Calculated properties

When the etch step (*O)3Si(OH) + H2O(g) → (*O)2Si(OH)2 + *OH (H2O breaking the Si-O back bond) on α-cristobalite SiO2(101) surface with 4.9 NH2 groups per nm² (supercell cross-section 1.63 nm²) is calculated with transition-state theory on HSE06-D3(BJ)//r2SCAN+rVV10 with a CCSD(T) cluster correction (remark: r2SCAN+rVV10 missed its lab check on barriers; a higher saddle may lie on the way; the surface is metastable, as it has a lower form), the log10(r/s⁻¹) for barrier crossing per vacant site from the gas at 1 Torr and 25 °C is -22.0, the log10(r/s⁻¹) for barrier crossing per vacant site from the gas at 1 Torr and 250 °C is -11.8, the log10(r/s⁻¹) for barrier crossing per vacant site from the gas at 1 Torr and 600 °C is -6.2, the base-10 logarithm of the first-order rate constant in s⁻¹ for reaction of the adsorbed reactant at 25 °C is -18.5, the base-10 logarithm of the first-order rate constant in s⁻¹ for reaction of the adsorbed reactant at 250 °C is -5.1 and the base-10 logarithm of the first-order rate constant in s⁻¹ for reaction of the adsorbed reactant at 600 °C is 2.1. We ran transition-state theory on HSE06-D3(BJ)//r2SCAN+rVV10 with a CCSD(T) cluster correction on the etch step (*Si)2(*SiH)Si• + CH2F2(g) → (*Si)2(*SiH)SiF + CH2F(g) (the dangling bond taking F from CH2F2) on (2×1)-reconstructed Si(100) surface with each dimer atom capped by a single H (supercell cross-section 1.18 nm²) (remark: this method missed its lab check on barriers; semilocal DFT tends to lower or remove radicals' barriers) and found that its log10(r/s⁻¹) for barrier crossing per vacant site from the gas at 1 Torr and 25 °C is -18.6, its log10(r/s⁻¹) for barrier crossing per vacant site from the gas at 1 Torr and 250 °C is -9.4, its log10(r/s⁻¹) for barrier crossing per vacant site from the gas at 1 Torr and 600 °C is -4.2, its base-10 logarithm of the first-order rate constant in s⁻¹ for reaction of the adsorbed reactant at 25 °C is -10.7 and its base-10 logarithm of the first-order rate constant in s⁻¹ for reaction of the adsorbed reactant at 250 °C is -0.7. We ran transition-state theory on RPBE//r2SCAN+rVV10 on the etch step (*Ge)SiH2(OH) + H2O(g) → *GeH + SiH2(OH)2(g) (H2O breaking the last Si-Ge back bond) on (111)-oriented germanium in which every top surface atom carries one H atom (supercell cross-section 1.25 nm²) (remark: r2SCAN+rVV10 missed its lab check on barriers) and found that its log10(r/s⁻¹) for barrier crossing per vacant site from the gas at 1 Torr and 25 °C is -16.9, its log10(r/s⁻¹) for barrier crossing per vacant site from the gas at 1 Torr and 250 °C is -8.7, its log10(r/s⁻¹) for barrier crossing per vacant site from the gas at 1 Torr and 600 °C is -4.2 and its base-10 logarithm of the first-order rate constant in s⁻¹ for reaction of the adsorbed reactant at 25 °C is -9.2.